{"compound": "Ba3SrSn3Si", "space_group": "Amm2", "method": "anisotropic Eliashberg theory in PBEsol", "superconducting transition temperature from anisotropic Eliashberg theory [K]": 0.0}
{"compound": "SrCuH3", "space_group": "Pm-3m", "method": "DFT-r2SCAN", "mass density [g/cm³]": 4.89, "E_hull (compound itself excluded from the hull) [meV atom⁻¹]": 47, "energy of cohesion [eV/atom]": 2.91, "total DOS at the Fermi energy [per eV per atom]": 0.05}